Calculated properties

PBE predicts that the (110) facet of orthorhombic TiSiGe (F222) (4.2 Å thick) (remark: doubtful: it includes the strain energy of another functional's geometry) has a γ_surf of 1.7 J/m^2.
PET-OMAD-S (machine-learned potential) gives the (11-20) facet of rhombohedral lithium aluminum disulfide (LiAlS2) (R3m) (9.5 Å thick) a γ_surf of 0.4 J/m^2.
PBE predicts that an ultrathin sheet of rhombohedral ZnSnSe2 (R3m) (3-layer stack) (remark: doubtful) has an ionization potential (IP) of 4.0 eV.
r2SCAN+rVV10 gives monoclinic FeCdBr4 (C2/m) a net spin moment of 0.7 Bohr magnetons per atom.
PET-OMat-S (machine-learned potential) gives Y3InN4 (Pm-3m) a max. Γ phonon freq. (computed cell) of 419.9 cm⁻¹ and a mixing energy relative to YN and InN in the Fm-3m structure of 25.64 meV per atom.
r2SCAN predicts that L10 AuPd has a ΔH_mix from the Fm-3m end members Pd and Au of -101.7 meV per atom.
r2SCAN gives the (100) surface of Ru2CuAl6 (C2/m) (12.5 Å film) a workfunction of 4.0 eV.
HSE06 predicts that the (001) facet of B1 lead(II) sulfide (12.0 Å thick) has an electron affinity of 3.0 eV. Experimentally, PbS (Fm-3m) has an electron affinity of 4.6 eV (300 K).
PBE predicts that the (100) facet of tetragonal yttrium tetraboride (YB4) (P4/mbm) (3.5 Å thick) has a density of electronic states g(E) within roughly 0.2 eV on either side of the Fermi level of 0.339 states/eV per atom.
PBEsol gives a neutral vacancy on the C sublattice (V_{C}) (next to 4 Hf and 2 Ta) in tetragonal TaHf4C5 (I4/m) (30-site supercell, all Δμ = 0 relative to the elemental phases) a formation energy of 1.1 eV.
revTPSS gives tetragonal NiPtCo (P4/nmm) a density of electronic states g(E) within roughly 0.4 eV on either side of the Fermi level of 1.145 states/eV per atom, a spin polarization around the Fermi energy of -58.10 % and a highest spin moment of any atom of 1.800 Bohr magnetons.
SCAN predicts that an ultrathin sheet of monoclinic antimony oxysulfide (Sb2OS2) (C2/m) (2-layer stack) has an ionization potential (IP) of 5.5 eV.